DFT results

| Formula | Space group | System | Functional | Remark | log₁₀ cv for 50% S trapping at 100 °C (cv in vacancies per host atom) | log₁₀ cv for 50% S trapping at 400 °C (cv in vacancies per host atom) | log₁₀ cv for 50% S trapping at 800 °C (cv in vacancies per host atom) |
|---|---|---|---|---|---|---|---|
| Co | #194 | S bound to a monovacancy, spin-polarized, FM order | PBEsol on rescaled RPBE geometries | not checked against measurements | -58.5 | -33.0 | -21.2 |
| W | #223 | S bound to a monovacancy, lowest-energy W site | r2SCAN+rVV10 on rescaled r2SCAN geometries | not checked against measurements | -79.3 | -44.3 | -28.0 |